[optB88-vdW on rev-vdW-DF2 geometries] Si(111) with every atop Si site capped by one H atom, ordered monolayer of the alkene C13H27N (Si-H* + R-CH=CH2 → Si-CH2CH2R*, R = 11-aminoundecyl), 5.21 × 10¹⁴ molecules/cm², 2 per cell (remark: this kind of calculation missed its lab check; such changes were mostly too negative): surface-dipole contribution to the work function change on coating (vacuum-level step, no band bending) = -1.69 eV
[ωB97M-V/SMD//B3LYP-D4] hydrated F⁻ cleaving the Si-Si bond of SiH3-SiH3, a cluster model of silicon, microsolvated by 6 extra waters, 1 mol/L etchant, associative route (remark: this method missed its lab check; in ωB97M-V/SMD it lies below a neighboring minimum, so is no barrier from that side): Gibbs free energy of the fourth transition state (H transfer) relative to the separated reactants at 25 °C = 75.1 kJ/mol
[PBEsol on r2SCAN geometries] W (Im-3m), Y migration by the vacancy mechanism, on W's site, paired with a vacancy of W (remark: not checked against measurements): Em (3D) = 1.98 eV, peak energy of the highest impurity–vacancy exchange step, measured from the most strongly bound impurity–vacancy pair = 0.45 eV, impurity–vacancy binding energy (positive if attractive) = 0.54 eV
[HSE06 on r2SCAN geometries] amorphous oxide of In and Ga in the atomic ratio 2:1, In atom (bonded to 6 O; 3.65 Å from the defect) at an O vacancy holding one H (charge +1; as H on metal; the missing O was bonded to 2 In and 2 Ga; nearest metals Ga at 1.8 Å, Ga at 2.6 Å, In at 2.7 Å, Ga at 3.5 Å and Ga at 3.5 Å) (remark: such values missed their lab check, which had only other elements; a learned potential made the glass; includes a lasting rearrangement of the glass): C_Q(¹¹⁵In) = -170 MHz
[PBEsol] cadmium sulfide (CdS) (F-43m, No. 216), sheared along [11-2] on (111), cell otherwise free to relax: shear component of the Cauchy stress at an imposed shear strain of 1.4% = 0.17 GPa, shear component of the Cauchy stress at an imposed shear strain of 3.5% = 0.40 GPa, shear component of the Cauchy stress at an imposed shear strain of 7% = 0.75 GPa, shear component of the Cauchy stress at an imposed shear strain of 10.5% = 1.04 GPa, shear component of the Cauchy stress at an imposed shear strain of 14% = 1.29 GPa, shear component of the Cauchy stress at an imposed shear strain of 17.5% = 1.49 GPa
[r2SCAN] an O vacancy with 2 N in place of 2 O beside it near the interface of amorphous HfO2 on amorphous SiO2, 1.2 Å into the amorphous HfO2 from interface 1 (remark: one site in one model; the same calculation in HSE06 missed its lab check): ε(-1/-2) − E_VBM, a-HfO2 = 3.55 eV
[r2SCAN+rVV10] shorted MIM capacitor with a wurtzite AlN(0001) dielectric and Al(111) electrodes, thickness = 12 cation planes, misfit strain applied to the fcc Al electrodes, abrupt interfaces and a single domain assumed (remark: this method missed its lab check; an electrode reconstructed; includes any change in the interface's bonding): switching-induced shift of the electron injection barrier (P away from minus toward the electrode) = -0.11 eV, effective screening length λ_eff = -0.004 Å
[r2SCAN] TiB2 (P6/mmm), cleavage on the (11-20) plane, AlB2-type structure, cut between atomic planes 1.51 Å apart, with Ti and B outermost on both sides: rigid-body separation energy E_sep at a crack opening of 0.15 Å = 0.311 J m⁻², rigid-body separation energy E_sep at a crack opening of 0.3 Å = 1.051 J m⁻², rigid-body separation energy E_sep at a crack opening of 0.45 Å = 2.006 J m⁻², rigid-body separation energy E_sep at a crack opening of 0.55 Å = 2.687 J m⁻², rigid-body separation energy E_sep at a crack opening of 0.6 Å = 3.030 J m⁻², rigid-body separation energy E_sep at a crack opening of 0.8 Å = 4.351 J m⁻²
[transition-state theory with Eckart tunneling on ωB97M-V//ωB97X-D3(BJ)] the gas-phase protolysis SiF4 + CH3SH → SiF3SCH3 + HF (remark: this method missed its lab check on rates): log10(k∞/cm³ molecule⁻¹ s⁻¹) at 100 °C = -34.9, log10(k∞/cm³ molecule⁻¹ s⁻¹) at 200 °C = -30.5, log10(k∞/cm³ molecule⁻¹ s⁻¹) at 300 °C = -27.5, log10(k∞/cm³ molecule⁻¹ s⁻¹) at 400 °C = -25.4
[ωB97M-V/SMD//B3LYP-D4] second TS in the aqueous Sc-O bond-breaking reaction between HCl and the ScCl2(H2O)-OSc(OH)2(H2O) cluster model of Sc2O3, 3 further explicit waters, etchant at 1 mol/L, its parts already together, a path on which the metal first binds the new group; at this point: Sc-O breaks: Sc-O Wiberg bond order (bond to the leaving group) = 0.07, net atomic charge of the scandium centre from intrinsic atomic orbitals = 1.09 e, intrinsic atomic orbital (IAO) charge of the departing oxygen = -0.84 e
[r2SCAN] diamond (carbon), complex of As at a substitutional site and Al at a substitutional site, charge state +2 (remark: such values missed their lab check; one k-point can split like atoms by about 0.3 eV): initial-state C 1s core-level binding-energy shift relative to the perfect crystal (single atom 1.8 Å from the defect center, lower value of the 2 inequivalent sites at that distance) = 0.86 eV, C 1s BE(defective) − BE(pristine), initial state only, 2-atom mean for the higher-valued of 2 kinds of site at 1.8 Å from the defect centre = 0.93 eV, mean initial-state C 1s binding energy shift of 3 atoms at 2.5 Å from the defect centre, relative to the pristine crystal = 1.19 eV, mean initial-state C 1s binding energy shift of 3 atoms at 2.7 Å from the defect centre, relative to the pristine crystal = 2.79 eV, mean initial-state C 1s binding energy shift of 2 atoms at 3.0 Å from the defect centre, relative to the pristine crystal = 1.34 eV, mean initial-state C 1s binding energy shift of 3 atoms at 3.1 Å from the defect centre, relative to the pristine crystal = 2.46 eV
[rev-vdW-DF2] a bilayer of GaSe-type Ga2SeTe (Te-Ga-Ga-Se from the bottom) on GaSe-type Ga2SeTe (Se-Ga-Ga-Te from the bottom) in AbbA CbbC stacking, sites lettered from the bottom, anions in capitals (remark: not checked against measurements): calculated E_gap = 1.0 eV
[r2SCAN] amorphous In-Ga-Zn-O (In:Ga:Zn = 3:2:1), Ga atom (bonded to 4 O and 1 H; to 4 O without the defect; 1.97 Å from the defect) at interstitial H (charge -1; as H on metal; nearest metals In at 1.8 Å, Ga at 2.0 Å, Zn at 2.0 Å, Ga at 2.8 Å and Ga at 3.1 Å) (remark: not checked against measurements; a learned potential made the glass; usually not the lowest form at this charge; without the cell's charged background, about 0.2 eV higher per unit of positive charge; with the core hole its sign may differ): Ga 1s XPS binding energy shift (initial-state approximation) referenced to the mean of all Ga sites in the defect-free film = 0.08 eV, ΔEB(Ga 1s, initial state) with respect to the same site in the defect-free cell = 0.17 eV
[transition-state theory with Eckart tunneling on r2SCAN-D4//ωB97X-D3(BJ)] protonolysis reaction Ta(CH3O)2Br3(g) + CH3OH(g) → Ta(CH3O)3Br2(g) + HBr(g) (remark: the same calculation in ωB97M-V missed its lab check on rates): log10(k∞/cm³ molecule⁻¹ s⁻¹) at 100 °C = -13.2, log10(k∞/cm³ molecule⁻¹ s⁻¹) at 200 °C = -13.5, log10(k∞/cm³ molecule⁻¹ s⁻¹) at 300 °C = -13.7, log10(k∞/cm³ molecule⁻¹ s⁻¹) at 400 °C = -13.8
[optB88-vdW//rev-vdW-DF2] scission of surface-bound Hf(NH3)F into surface-bound HfF and NH3 on the Hf/N termination of HfN(100) (remark: the same calculation in rev-vdW-DF2 missed its lab check): forward activation barrier from the adsorbed reactant = 0.83 eV
[HSE06 on r2SCAN geometries] amorphous In-Ga-Zn-O (In:Ga:Zn = 1:4:1), O atom (bonded to 2 In, 1 Ga and 1 Zn; 3.79 Å from the defect) at an O vacancy (charge 0; the missing O was bonded to 2 Ga; nearest metals Ga at 1.7 Å, Ga at 1.7 Å, Zn at 2.7 Å, Ga at 2.9 Å and Zn at 3.1 Å) (remark: such values missed their lab check; a learned potential made the glass): C_Q(¹⁷O) = -2.38 MHz
[rev-vdW-DF2//r2SCAN+rVV10] clean (001) surface of germanium with 2×1 periodicity, reaction Bi (second layer) + Ge (top layer) → Bi (top layer) + Ge (second layer) (direct exchange between the top two layers; the two bonded atoms swap places directly, with no adatom or vacancy to help), surface supercell of 2.56 nm² (remark: not checked against measurements; its electronic state is in doubt; may be too high, as neighbouring dimers tilt alike at a saddle): Ea = 0.58 eV, Ea,rev = 1.42 eV
[optB86b-vdW on r2SCAN geometries] ruthenium aluminide (RuAl) (Pm-3m, No. 221), Hf diffusion via vacancies, Al-substitutional, in a pair with V_Al, rich limits at Δμi = 0 or zero vacancy formation energy, whichever is reached first, without other compounds (remark: the same calculation in r2SCAN missed its lab check; a structure wasn't relaxed in its final electronic state; the vacancy wasn't relaxed in its final electronic state; diffusion in real samples may be far faster): Ru-rich activation energy for diffusion via equilibrium vacancies = 5.69 eV, Al-rich activation energy for diffusion via equilibrium vacancies = 6.94 eV
[RPBE//rev-vdW-DF2] reaction Al(CH3CH(CH2)CH3)3Cl* + NiCl* → Al(CH3CH(CH2)CH3)2Cl* + Ni(CH3CH(CH2)CH3)Cl* on Al-terminated Ni2Al3(10-11) (remark: the saddle is only one stage's, and another may be higher; DFT didn't follow the whole path; the saddle is mainly another motion than the bond's breaking): activation barrier with respect to the separately adsorbed reactants = 0.80 eV
[r2SCAN+rVV10] CF2 on GaN(0001) with 0.75 Cl per top Ga atom, not dissociated, surface concentration 0.95E14 cm-2 (remark: the slab has an unscreened polarization field; a bond of the surface opens): minimum C-Ga distance between adsorbate C and surface Ga = 2.07 Å, minimum C-Cl distance between adsorbate C and surface Cl = 1.91 Å, largest-magnitude change in C-F bond length on adsorption (signed) = 0.063 Å
[HSE06 ΔSCF on r2SCAN geometries] amorphous oxide of In and Zn in the atomic ratio 1:5, O atom (of those within 4 Å) whose 1s level changes most at an O vacancy (charge 0) (remark: not checked against measurements; a learned potential made the glass; some sites may ionize in a larger cell; some sites include a lasting rearrangement of the glass): avg. ΔBE(O 1s) (24 sites, vs. mean O BE of the defect-free film) = -0.04 eV, O 1s core-level binding energy shift relative to the O average in the defect-free film (minimum over 24 sites) = -0.66 eV, O 1s core-level binding energy shift relative to the O average in the defect-free film (maximum over 24 sites) = 0.58 eV, 1-sigma scatter of the oxygen 1s core-electron binding energy shift (ΔCEBE) across 24 sites = 0.35 eV, average O 1s BE shift for the 9 sites with 1 In and 3 Zn nearest neighbors (vs. the O mean in the defect-free film) = -0.02 eV, avg. ΔBE(O 1s) (8 sites bonded to 4 Zn, vs. mean O BE of the defect-free film) = 0.10 eV
[HSE06 on r2SCAN geometries] amorphous oxide of Ga and Zn in the atomic ratio 1:5, O atom (bonded to 4 Zn; 3.81 Å from the defect) at an O vacancy (charge +2; the missing O was bonded to 1 Ga and 3 Zn; nearest metals Zn at 1.8 Å, Zn at 2.1 Å, Zn at 2.3 Å, Ga at 2.5 Å and Zn at 3.2 Å) (remark: such values missed their lab check; a learned potential made the glass): C_Q(¹⁷O) = 3.19 MHz
[r2SCAN] amorphous In-Ga-Zn oxide (In:Ga:Zn = 3:1:1), O atom (bonded to 1 In, 1 Ga and 2 Zn; 2.94 Å from the defect) at interstitial H (charge -1; as H on metal; nearest metals In at 1.9 Å, In at 2.2 Å, Ga at 2.8 Å, Zn at 2.9 Å and In at 2.9 Å) (remark: not checked against measurements; a learned potential made the glass; usually not the lowest form at this charge; without the cell's charged background, about 0.2 eV higher per unit of positive charge; with the core hole its sign may differ): O 1s XPS binding energy shift (initial-state approximation) referenced to the mean of all O sites in the defect-free film = 0.73 eV, ΔEB(O 1s, initial state) with respect to the same site in the defect-free cell = 0.01 eV
[harmonic transition-state theory on rev-vdW-DF2] step MoF6* + SiI3* → MoF5* + SiFI3* on the Si-terminated (10-11) facet of hexagonal MoSi2 (remark: this method missed its lab check on barriers; the surface itself rearranges; an adsorbate has partly split; a much lower path may exist; only an estimate, as no saddle converged; further bonds break past the saddle): base-10 logarithm of the per-site forward rate constant in s⁻¹ at 200 °C and unit coverages = -7.8, base-10 logarithm of the per-site forward rate constant in s⁻¹ at 300 °C and unit coverages = -4.3, base-10 logarithm of the per-site forward rate constant in s⁻¹ at 400 °C and unit coverages = -1.9